Task: estimate the DFT (LDA) result for I substituting for Cl (2-fold site) in CsSrCl3 in P4/mbm (1 in 18).
Answer: computed widest gap in the density of states around E_F 4.335 eV and computed occupied-unoccupied gap 4.335 eV

Task: estimate the HSE06+D3(BJ) result for a two-dimensional (2D) nanosheet of monoclinic InGaSe3 in C2/m, monoclinic (2-layer).
Answer: computed direct band gap 1.746 eV